Calculated properties

According to hybrid DFT (HSE06), K_i migration in ferroelectric orthorhombic hafnium(IV) oxide (path: the lowest for long-range travel along one line, charge +1) (remark: a rival form or path lies close; not checked against measurements) has a lowest principal value of the elastic dipole difference, saddle point minus orientation-averaged ground state (positive = expansive) of -14.4 eV, a second-largest eigenvalue of the migration dipole tensor P_sad − ⟨Pgs⟩, ground state averaged over its orientations, positive sign for dilation of 4.2 eV and a highest principal value of the activation elastic dipole tensor (saddle point minus orientation-averaged ground state, positive for expansion) of 19.5 eV.